Crystal; Space group; Functional; Result
GaInTe2; No. 61; r2SCAN+rVV10; "density 5.55 g/cm³; energy relative to competing phases 11 meV per atom; E_coh per atom 3.09 eV/atom"
Ba2CuO5P; No. 57; the study of doping limits (r2SCAN, against HSE06's band edges); n-type doping limit below the conduction band minimum 2.78 eV
AuLuO2; No. 166; DFT (r2SCAN); volume per atom 15.6 Å³ per atom
LuRbO2; No. 194; hybrid DFT (HSE06); theoretical direct band gap 5.26 eV
Ti3Sc2Si4; No. 62; DFT (LDA); volume per atom 15.6 Å³ per atom
AgNb6Te; No. 63; DFT (r2SCAN); total magnetic moment per atom 0.00 μB/atom
ZnSbO3F; No. 71; r2SCAN+rVV10; B0 181 GPa
SnIn4S4; No. 205; HSEsol; theoretical band gap Eg 2.18 eV
GeV2MoO10; No. 2; r2SCAN+U; B0 55 GPa
ReVZn2O8; No. 5; DFT (r2SCAN); total magnetic moment per atom 0.00 μB/atom
Ti6O7N3; No. 8; DFT (r2SCAN); theoretical band gap Eg 0.00 eV
Ag14Pd3Ca2; No. 166; DFT (r2SCAN); volume per atom 19.0 Å³ per atom
LiTa7O12; P-31m; DFT (r2SCAN); total magnetic moment per atom 0.00 μB/atom
AlPbBaSbO6(311) surface; No. 216; DFT (r2SCAN); E_surf 1.11 J/m^2
RbVN2; Pbca; r2SCAN+rVV10; formation energy from the elements -0.99 eV/atom
GaB6; No. 12; DFT (r2SCAN); "weighted surface energy γ̄ (Wulff shape) 1.06 J/m^2; Wulff area fraction of the main facet family 53 %; flatness of the Wulff construction 2.19; elongation of the equilibrium morphology 1.02; sphericity of the Wulff shape 0.79; formation energy ΔEf for a 5 nm crystallite 0.170 eV/atom"